First-principles data

Crystal  Space group  System  Theory  Remark  Result
rhodium (Rh)  No. 225  atomic N_ads on the (111) face, vicinal (332) face without reconstruction, 12.3 Å terraces separated by close-packed B ledges (triangular microfacets), one N per 8.0 Å of ledge, occupying an fcc hollow at the centre of the terrace and bonding to 3 terrace Rh  DFT (PBEsol)  -  height above the unrelaxed terrace 1.11 Å; shortest N-Rh distance 1.89 Å
rearranged form of amorphous Si3N4 with F and NH  -  one impact of a neutral 50 eV Ar atom, incident at 75° from the normal, on a line that passes 1.95 Å from F 0.4 Å below the top and 1.99 Å from H 0.7 Å above the top, slab at 0 K, depths below the host's highest atom, negative above it  r²SCAN molecular dynamics  one trajectory, not a mean; a learned potential made the glass  gain in potential energy (at 168.6 fs) 4.85 eV; gain in potential energy (at 249.6 fs) 4.47 eV
breaking of the Si-O bond in a cluster model of SiO2, Si(OSiH3)3-OSiH3, on reaction with H2F3⁻ in the aqueous phase  -  associative pathway, 3 additional explicit waters, etchant concentration 1 mol/L  ωB97M-V/C-PCM//B3LYP-D4  this method missed its lab check  Gibbs energy of the reactant complex relative to the separated reactants (25 °C) 42.8 kJ/mol; Gibbs energy of the first transition state relative to the separated reactants (Si-F forms, 25 °C) 60.5 kJ/mol; Gibbs energy of the first intermediate relative to the separated reactants (adduct, 25 °C) 45.8 kJ/mol; Gibbs energy of the second transition state relative to the separated reactants (H transfer, 25 °C) 63.9 kJ/mol; Gibbs energy of the second intermediate relative to the separated reactants (adduct, 25 °C) 58.7 kJ/mol; Gibbs energy of the third transition state relative to the separated reactants (Si-O breaks, 25 °C) 59.1 kJ/mol
RuH2(PF3) adsorbed on Al/Ru-terminated RuAl(110)  -  -  optB88-vdW//rev-vdW-DF2  the same calculation in rev-vdW-DF2 missed its lab check; a ligand is bound by another atom than usual; some starts fell apart, so it may be short-lived  formation energy (against Ru(s), HF(g), PH3(g) and H2(g)) -2.69 eV
ScAl2  No. 227  random distribution of aluminum vacancies, 9% of Al sites, equivalent to 5.9 per 100 total lattice sites  r²SCAN on PBEsol geometries  -  rough share of the projected density of states at the Fermi level (on Sc) 88 %; rough share of the projected density of states at the Fermi level (on Al) 12 %
amorphous phase of In-Ga-Zn-O with 10:1:1 cation stoichiometry  -  O atom (bonded to 2 In and 1 Ga; 3.16 Å from the defect) at an O vacancy (charge 0; the missing O was bonded to 3 In and 1 Ga; nearest metals Ga at 1.5 Å, In at 2.2 Å, In at 2.2 Å, In at 2.8 Å and In at 3.6 Å)  LAK on r²SCAN geometries  such values missed their lab check; a learned potential made the glass; the structure isn't a minimum in HSE06; includes a lasting rearrangement of the glass  quadrupole coupling C_Q of ¹⁷O 4.57 MHz
Al(acac)(CH3)2* on Cu(111)  -  acac: acetylacetonate  detailed balance with unit sticking on optB88-vdW//rev-vdW-DF2  the same calculation in rev-vdW-DF2 missed its lab check on binding energies  log10 of the desorption rate constant in s⁻¹ (200 °C) 7.9; log10 of the desorption rate constant in s⁻¹ (300 °C) 9.5; log10 of the desorption rate constant in s⁻¹ (400 °C) 10.5
BH3 on Ru(10-15) + 2.4 Me-amd/nm² precoverage  -  1.69 nm² cell, Me-amd: N,N'-dimethylacetamidinate  r²SCAN+rVV10//rev-vdW-DF2  the same calculation in rev-vdW-DF2 missed its lab check on clean surfaces  adsorption energy (negative if bound) -2.93 eV
Al(C2H5)2* splitting into Al(C2H5)* and C2H5* on the (110) facet of D0₂₃-ZrAl3, Al-terminated  -  -  harmonic transition-state theory on RPBE//rev-vdW-DF2  no saddle, as the path falls straight to the products; a reactant or product has no intact minimum  log10 of the backward rate constant in s⁻¹ (300 °C, per site at unit coverages) 9.5
Zn3MgSe4  No. 215  Pt in an interstitial position, ordered alloy  r2SCAN meta-GGA  the spin is unsure; a lower state may be missing  unpaired electrons (charge +1) 1; unpaired electrons (charge 0) 0.0; local moment on the Pt atom (charge +1, in its PAW sphere) 0.37 μB
molybdenum disilicide (MoSi2)  No. 139  freestanding 1.17 nm thick membrane with (001) surface orientation, made, 9 atomic planes, both surfaces ending in Si 1.29 Å above the adjacent Mo plane as cut, ordered N overlayer adsorbed on the upper surface at a coverage of 9.7 atoms nm⁻²  PBEsol on rescaled r²SCAN geometries  this method missed its lab check on elements' work functions  work function (mean of the top and bottom faces) 4.59 eV
4H-SiC  P63mc  B on Si's site next to Mg on Si's site, 4H polytype, charge +1, spin 1, on the quasi-cubic site of Si and the quasi-cubic site of Si, about C1 symmetry, nucleus: C with 4 Si at 1.88 to 1.90 Å, 2.93 Å from the atom with the most spin  HSE06 hybrid DFT  -  isotropic ¹³C hyperfine coupling a 6.48 MHz; axial ¹³C hyperfine coupling b (A∥ = a + 2b) 3.09 MHz; net spin on the atom (in its Voronoi cell) 0.055 electrons; net s spin on the atom (in its PAW sphere) 0.003 electrons; net p spin on the atom (in its PAW sphere) 0.033 electrons